First-principles data

crystal  space group  method  result
Mg2MnGaN4  Pmn21  r2SCAN  Pugh ratio (K/G) 2.26; speed of longitudinal sound waves 7.80 km/s; shear wave velocity 4.12 km/s; average sound velocity 4.60 km/s; TD 604 K; κL,min 1.7 W/m·K
BaCaPdZn  R3m, No. 160  r2SCAN+rVV10  principal component of the electric field gradient at the zinc site 7.57 ×10²¹ V/m²; Zn quadrupolar asymmetry parameter ηQ 0.00; Zn quadrupolar coupling constant CQ (absolute value) 22.3 MHz; Zn NQR frequency ν_NQR (highest line) 6.70 MHz
ordered Ta₀.₂₅Nb₀.₇₅C  Cmmm, No. 65  r2SCAN  interband imaginary permittivity ε″ at 0.5 eV 31; interband imaginary permittivity ε″ at 0.75 eV 30; interband imaginary permittivity ε″ at 1 eV 12; interband imaginary permittivity ε″ at 1.25 eV 8.7; interband imaginary permittivity ε″ at 1.5 eV 9.0; interband imaginary permittivity ε″ at 2 eV 9.1
RhRuS4  P21/c  r2SCAN  number of 4d electrons per rhodium atom in filled states 8.0; barycentre of the filled part of the Rh 4d band referenced to the Fermi energy -3.78 eV; number of 4d electrons per ruthenium atom in filled states 7.1; barycentre of the filled part of the Ru 4d band referenced to the Fermi energy -3.51 eV; number of 3p electrons per sulfur atom in filled states 4.2; barycentre of the filled part of the S 3p band referenced to the Fermi energy -5.94 eV
C₁₂H₁₄Cl₂N₂Pd  P1̄, No. 2  r2SCAN+rVV10  m*_DOS (electrons) 18 m0; CB effective density of states at 300 K 1.9e+21 cm^-3; energy separation to the next conduction band 0.26 eV; hole DOS mass mdh 23 m0; Nv at 300 K 2.7e+21 cm^-3; energy offset between the first and second valence bands 0.23 eV
BaAu₄As₂  C2/m, No. 12  r2SCAN+rVV10  reflectance at 450 nm 49 %; reflectance at 550 nm 51 %; reflectance at 633 nm 48 %; reflectance at 650 nm 47 %
La₂Au₁₇  R3̄m, No. 166  r2SCAN  absorption cross section per particle volume (C_abs/V) for a small sphere immersed in water, 400 to 700 nm 23 μm²/μm³; absorption cross section per particle volume (C_abs/V) for a small sphere immersed in water, 700 to 1350 nm 4.1 μm²/μm³
Hf₃Ga₃Al  Cmcm, No. 63  r2SCAN  mean atoms-in-molecules (AIM) basin volume for Hf 16.2 Å³; mean atoms-in-molecules (AIM) basin volume for Ga 21.7 Å³; mean atoms-in-molecules (AIM) basin volume for Al 11.9 Å³
Ti₃Mo₃Ga₂  R32, No. 155  r2SCAN  mean atoms-in-molecules (AIM) charge on Ti 1.15 e; mean atoms-in-molecules (AIM) charge on Mo -0.55 e; mean atoms-in-molecules (AIM) charge on Ga -0.90 e
Sc8C3OS3  R-3m  r2SCAN  number of 3d electrons per scandium atom in filled states 1.7; barycentre of the filled part of the Sc 3d band referenced to the Fermi energy -2.96 eV; number of 2p electrons per carbon atom in filled states 3.5; barycentre of the filled part of the C 2p band referenced to the Fermi energy -2.51 eV; number of 2p electrons per oxygen atom in filled states 5.0; barycentre of the filled part of the O 2p band referenced to the Fermi energy -5.99 eV
Zr₃Pt₅  P4/mmm, No. 123  r2SCAN  reflectance at 450 nm 44 %; reflectance at 550 nm 41 %; reflectance at 633 nm 39 %; reflectance at 650 nm 39 %
ScMgFe₄  F4̄3m, No. 216  r2SCAN  color coordinate L* 77; CIELAB a* (+ red, − green) 2; colour coordinate b* 2; C* (CIELAB color) 3